Q: What does r2SCANh give for gallium dichloride (GaCl$_{2}$) (space group #52) (remark: without LO-TO splitting)?
A: The highest-frequency Γ mode without LO–TO splitting is 383 cm⁻¹.

Task: estimate the r2SCAN+rVV10 result for anti-K2NiF4-type Bi$_{2}$Ca$_{4}$O (remark: without LO-TO splitting).
Answer: highest-frequency Γ mode without LO–TO splitting 328 cm⁻¹

Task: estimate the DFT (r2SCAN) result for pyrite-type SiN$_{2}$ (remark: without LO-TO splitting).
Answer: highest-frequency Γ mode without LO–TO splitting 1019 cm⁻¹

Task: estimate the r2SCANh result for ZnAg$_{2}$SiSe$_{4}$ (space group #82) (remark: without LO-TO splitting).
Answer: highest-frequency Γ mode without LO–TO splitting 404 cm⁻¹

Q: What does hybrid DFT (HSE06) give for GaZnAgS$_{3}$ (space group #122) (remark: without LO-TO splitting)?
A: The highest-frequency Γ mode without LO–TO splitting is 385 cm⁻¹.

Q: What does r2SCANh give for Ti$_{7}$HfBa$_{8}$O$_{24}$ (space group #107) (remark: without LO-TO splitting)?
A: The highest-frequency Γ mode without LO–TO splitting is 818 cm⁻¹.

Q: What does r2SCANh give for PbAgTlAs$_{2}$S$_{5}$ (space group #2) (remark: without LO-TO splitting)?
A: The highest-frequency Γ mode without LO–TO splitting is 386 cm⁻¹.

Q: What does HSEsol give for SnPtZr (space group #216) (remark: without LO-TO splitting)?
A: The highest-frequency Γ mode without LO–TO splitting is 201 cm⁻¹.

Task: estimate the r2SCAN+rVV10 result for Bi$_{3}$LaTe$_{6}$ (space group #160) (remark: without LO-TO splitting).
Answer: highest-frequency Γ mode without LO–TO splitting 161 cm⁻¹

Q: What does DFT (r2SCAN) give for Ba2LuBiO6 (space group R-3) (remark: without LO-TO splitting)?
A: The highest-frequency Γ mode without LO–TO splitting is 687 cm⁻¹.

Q: What does DFT (r2SCAN) give for Sn$_{2}$Sc$_{2}$O$_{7}$ (space group #14) (remark: without LO-TO splitting)?
A: The highest-frequency Γ mode without LO–TO splitting is 970 cm⁻¹.

Task: estimate the hybrid DFT (HSE06) result for Mo$_{2}$Ca$_{3}$O$_{9}$ (space group #15) (remark: without LO-TO splitting).
Answer: highest-frequency Γ mode without LO–TO splitting 896 cm⁻¹

Task: estimate the r2SCANh result for Ta$_{5}$NaK$_{4}$O$_{15}$ (space group #25) (remark: without LO-TO splitting).
Answer: highest-frequency Γ mode without LO–TO splitting 932 cm⁻¹

Task: estimate the DFT (r2SCAN) result for V$_{3}$Ba$_{5}$O$_{13}$ (space group #176) (remark: without LO-TO splitting).
Answer: highest-frequency Γ mode without LO–TO splitting 882 cm⁻¹

Q: What does r2SCAN+rVV10 give for FeGd$_{3}$O$_{6}$ (space group #36) (remark: without LO-TO splitting)?
A: The highest-frequency Γ mode without LO–TO splitting is 656 cm⁻¹.

Q: What does r2SCAN+U give for KGe2V3O9 (space group P63/mmc) (remark: without LO-TO splitting)?
A: The highest-frequency Γ mode without LO–TO splitting is 1019 cm⁻¹.

Q: What does hybrid DFT (HSE06) give for aluminum molybdate (Al$_{2}$Mo$_{3}$O$_{12}$) (space group #60) (remark: without LO-TO splitting)?
A: The highest-frequency Γ mode without LO–TO splitting is 1067 cm⁻¹.

Task: estimate the r2SCANh result for AlZnAsS (space group #31) (remark: without LO-TO splitting).
Answer: highest-frequency Γ mode without LO–TO splitting 415 cm⁻¹

Q: What does hybrid DFT (HSE06) give for Na2Ca3I8 (space group R-3m) (remark: without LO-TO splitting)?
A: The highest-frequency Γ mode without LO–TO splitting is 209 cm⁻¹.

Task: estimate the DFT (r2SCAN) result for monoclinic aluminum niobate (remark: without LO-TO splitting).
Answer: highest-frequency Γ mode without LO–TO splitting 935 cm⁻¹

Task: estimate the hybrid DFT (HSE06) result for Nb$_{3}$TaLi$_{4}$O$_{12}$ (space group #146) (remark: without LO-TO splitting).
Answer: highest-frequency Γ mode without LO–TO splitting 920 cm⁻¹

Task: estimate the r2SCAN+rVV10 result for MnZn$_{3}$S$_{4}$ (space group #121) (remark: without LO-TO splitting).
Answer: highest-frequency Γ mode without LO–TO splitting 339 cm⁻¹

Q: What does hybrid DFT (HSE06) give for Nb$_{2}$ThCaO$_{8}$ (space group #5) (remark: without LO-TO splitting)?
A: The highest-frequency Γ mode without LO–TO splitting is 827 cm⁻¹.

Q: What does r2SCAN+rVV10 give for hexagonal dysprosium indate (remark: without LO-TO splitting)?
A: The highest-frequency Γ mode without LO–TO splitting is 649 cm⁻¹.